Crystal  Space group  Theory  Result
LaPd2ZnAl  P4/nmm  r²SCAN  mean Bader effective charge QB of La 1.59 e; mean Bader effective charge QB of Pd -1.58 e; mean Bader effective charge QB of Zn 0.07 e; mean Bader effective charge QB of Al 1.51 e
HgMnSe2  R-3m  r²SCAN+rVV10  mean Bader effective charge QB of Hg 0.07 e; mean Bader effective charge QB of Mn 1.15 e; mean Bader effective charge QB of Se -0.61 e
Ca2RhZn  Amm2  r²SCAN  mean Bader effective charge QB of Ca 1.31 e; mean Bader effective charge QB of Rh -1.80 e; mean Bader effective charge QB of Zn -0.83 e
NiMn3O8  R-3m  r²SCAN+U+rVV10  mean Bader effective charge QB of Ni 1.54 e; mean Bader effective charge QB of Mn 1.99 e; mean Bader effective charge QB of O -0.94 e
Al4Au3La2Sb  P-4m2  r²SCAN  mean Bader effective charge QB of La 1.53 e; mean Bader effective charge QB of Au -2.62 e; mean Bader effective charge QB of Al 1.52 e; mean Bader effective charge QB of Sb -1.27 e
Ir2NbTa5  P-4m2  r²SCAN  mean Bader effective charge QB of Ta 0.77 e; mean Bader effective charge QB of Nb 0.80 e; mean Bader effective charge QB of Ir -2.33 e
IrMgSr2  R3m  r²SCAN+rVV10  mean Bader effective charge QB of Sr 1.04 e; mean Bader effective charge QB of Mg 1.21 e; mean Bader effective charge QB of Ir -3.28 e
La2Rh3ZnAs4  P-4m2  r²SCAN  mean Bader effective charge QB of La 1.59 e; mean Bader effective charge QB of Rh -0.57 e; mean Bader effective charge QB of Zn 0.40 e; mean Bader effective charge QB of As -0.47 e
Zr3IrPd2  Cmmm  r²SCAN  mean Bader effective charge QB of Zr 1.55 e; mean Bader effective charge QB of Ir -2.07 e; mean Bader effective charge QB of Pd -1.30 e
C8H16CuF6N4O4  C2/c  r²SCAN+rVV10  mean Bader effective charge QB of N -1.13 e; mean Bader effective charge QB of H 0.24 e; mean Bader effective charge QB of Cu 1.08 e; mean Bader effective charge QB of C 1.09 e; mean Bader effective charge QB of O -1.26 e; mean Bader effective charge QB of F -0.68 e
GaPtV2  P4/mmm  r²SCAN  mean Bader effective charge QB of V 0.86 e; mean Bader effective charge QB of Pt -1.67 e; mean Bader effective charge QB of Ga -0.05 e
C10H10Br2Cl4CuN2  C2/c  r²SCAN+rVV10  mean Bader effective charge QB of N -1.36 e; mean Bader effective charge QB of H 0.22 e; mean Bader effective charge QB of Cu 0.97 e; mean Bader effective charge QB of C 0.20 e; mean Bader effective charge QB of Br 0.07 e; mean Bader effective charge QB of Cl -0.64 e
Ti4NbTe8  C2/m  r²SCAN+rVV10  mean Bader effective charge QB of Ti 1.43 e; mean Bader effective charge QB of Nb 1.08 e; mean Bader effective charge QB of Te -0.85 e
Fe3Pt5  Ibam  r²SCAN  mean Bader effective charge QB of Fe 0.91 e; mean Bader effective charge QB of Pt -0.55 e
F9Hg2Rb3Zn  P-3m1  r²SCAN  mean Bader effective charge QB of Rb 0.91 e; mean Bader effective charge QB of Hg 1.31 e; mean Bader effective charge QB of Zn 1.53 e; mean Bader effective charge QB of F -0.77 e
AuBaP  Cmcm  r²SCAN+rVV10  mean Bader effective charge QB of Ba 1.38 e; mean Bader effective charge QB of Au -0.47 e; mean Bader effective charge QB of P -0.91 e